Q: What does r²SCAN on HSE06 geometries give for the point defect Ti_Hf in monoclinic HfZrO4 (HZO) in No. 7 (polar orthorhombic phase, Hf and Zr in alternate (001) planes, charge +2, spin 1, about C1 symmetry, nucleus: Zr with 7 O at 2.10 to 2.23 Å, 2.19 Å from the atom with the most spin) (remark: hardly checked against measurements for such a metal; a lower, rearranged state exists; the isotropic part is numerically unsure by about 3 MHz; the isotropic part lacks core polarization; in a test radical the isotropic part was over 25% off the all-electron value)?
A: The isotropic ⁹¹Zr hyperfine coupling a is 5.44 MHz.

Q: What does HSE06 give for N_O–H_i in monoclinic zirconium oxide (charge -1, spin 1/2, on the O site with 3 Zr at a mean 2.09 Å, about C1 symmetry, nucleus: Zr with 7 O at 2.03 to 2.28 Å, 3.35 Å from the atom with the most spin) (remark: hardly checked against measurements for such a metal; this charge is never the stable one; much of the isotropic part may be the PAW potential's error; the isotropic part is numerically unsure by about 3 MHz; the orbital term is left out, and may be large; the isotropic part lacks core polarization)?
A: The isotropic ⁹¹Zr hyperfine coupling a is 10.7 MHz.